Computed values

r2SCAN-D4//ωB97X-D3(BJ) gives the gas-phase dissociative electron attachment e⁻ + SiH2F(NsBu2) → SiH2(NsBu2) + F⁻ (remark: not checked against measurements) a thermochemical threshold energy at 0 K of 3.20 eV.